formula; space group; case; theory; result
TaHfMo2P4; Amm2; on the lattice of TaNbMo2P4; r2SCAN+SOC; density of states within about 0.2 eV of the Fermi energy 0.281 states/eV per atom
Au3In; Pm-3m; -; LDA; "density of states within about 0.2 eV of the Fermi energy 0.309 states/eV per atom; avg. Fermi velocity vF 11.70 10⁵ m/s"
AlCaRhZr; F-43m; -; vdW-DF-cx; V/N 18.0 Å3/atom
IrMo; P4/mmm; on the lattice of VIr; PET-MAD-S 1.6 (machine-learned potential); lowest Γ-point phonon frequency excluding acoustic modes (imaginary reported as negative) 178.2 cm^-1